Calculated properties

Compound  Symmetry  Case  Theory  Remark  Result
TaCo3Al2  P4/mmm  -  PBEsol  -  reflectance at 589 nm 54.00 %; refractive index at 589 nm 3.137; refractive index at 193 nm 1.767; extinction coefficient at 193 nm 2.452
1T-PdSe2  P-3m1  -  PBEsol  -  reflectance at 589 nm 74.59 %; refractive index at 589 nm 2.220; extinction coefficient at 589 nm 4.957; refractive index at 193 nm 1.614; extinction coefficient at 193 nm 1.065
Mo2CuCo5  Amm2  -  r²SCAN  doubtful: a missing or small moment may come from starting with too little spin, or none  reflectance at 589 nm 69.22 %; refractive index at 589 nm 4.856; extinction coefficient at 589 nm 5.368
Nb4O5  P42/nmc  +1.2% biaxial strain in the (100) plane  r²SCAN  -  reflectance at 589 nm 42.92 %; refractive index at 589 nm 4.349; extinction coefficient at 589 nm 1.364; refractive index at 193 nm 1.865; extinction coefficient at 193 nm 1.162
Ga4NP3  P3m1  uniaxial strain ∥ [1-100]: +2%, transverse dimensions constant  PBEsol  -  reflectance at 589 nm 31.46 %; refractive index at 589 nm 3.535; extinction coefficient at 589 nm 0.255; refractive index at 193 nm 1.464; extinction coefficient at 193 nm 2.746
InAl3BAs5  R3m  -  r2SCAN+rVV10  -  reflectance at 589 nm 32.18 %; refractive index at 589 nm 3.597; extinction coefficient at 589 nm 0.288; refractive index at 193 nm 1.418; extinction coefficient at 193 nm 2.739
AlBPSb  Pm  -3% (001) biaxial strain  N12  -  reflectance at 589 nm 35.62 %; refractive index at 589 nm 3.730; extinction coefficient at 589 nm 0.894; refractive index at 193 nm 1.329; extinction coefficient at 193 nm 2.800
Ga4AsBi3  P-43m  -  SCAN  -  reflectance at 589 nm 42.54 %; refractive index at 589 nm 3.694; extinction coefficient at 589 nm 1.919; refractive index at 193 nm 0.792; extinction coefficient at 193 nm 2.149
Ti5Co4Al  P4/mmm  -  r²SCAN  -  reflectance at 589 nm 49.21 %; refractive index at 589 nm 4.160; extinction coefficient at 589 nm 2.478; refractive index at 193 nm 1.217; extinction coefficient at 193 nm 2.228
WPt2S4Se2  P3m1  -  rev-vdW-DF2  -  reflectance at 589 nm 43.32 %; refractive index at 589 nm 3.496; extinction coefficient at 589 nm 2.111; refractive index at 193 nm 1.896; extinction coefficient at 193 nm 1.985
Hf4NbGa3  I4/mmm  on the lattice of Ti4NbGa3  PBEsol  -  reflectance at 589 nm 62.16 %; refractive index at 589 nm 4.724; extinction coefficient at 589 nm 4.144; refractive index at 193 nm 1.481; extinction coefficient at 193 nm 2.267
TiNbAl6  Cmme  external pressure of 6 GPa  r²SCAN  -  reflectance at 589 nm 52.46 %; refractive index at 589 nm 4.576; extinction coefficient at 589 nm 2.722; refractive index at 193 nm 1.450; extinction coefficient at 193 nm 3.294
TiWPt2Si2  P21/m  -  PBEsol  -  reflectance at 589 nm 51.36 %; refractive index at 589 nm 3.654; extinction coefficient at 589 nm 2.897; refractive index at 193 nm 2.098; extinction coefficient at 193 nm 2.307
CaYPd4Si2P2  P4mm  -  PBEsol  -  reflectance at 589 nm 46.79 %; refractive index at 589 nm 2.671; extinction coefficient at 589 nm 2.570; refractive index at 193 nm 1.878; extinction coefficient at 193 nm 1.791
antiperovskite Sc3InN  -  [001] axis strained uniaxially by +1.5%  r²SCAN  -  reflectance at 589 nm 45.02 %; refractive index at 589 nm 3.427; refractive index at 193 nm 1.158; extinction coefficient at 193 nm 2.036
Ga4SbBi3  P-43m  -  PBEsol  -  reflectance at 589 nm 41.81 %; extinction coefficient at 589 nm 1.933; refractive index at 193 nm 0.680; extinction coefficient at 193 nm 2.015